RPBE on r2SCAN geometries run on Rh on Cu's site in amorphous Cu50Zr50, mean over sites (remark: the same calculation in r2SCAN missed its lab check; a learned potential made the glass; some hops end in hardly any well; sites were chosen for an easy hop of the host's atom) finished: activation energy of the vacancy hop relative to Cu's own (barrier difference less binding) = -0.06 eV